DFT results

With r²SCAN + SOC, we obtain for Sc5ZrCo6 in Cmmm a magnetic anisotropy constant of 0.037 MJ/m³, a magnetic anisotropy energy of 0.0072 meV per magnetic atom and a spin magnetisation of 0.12 T.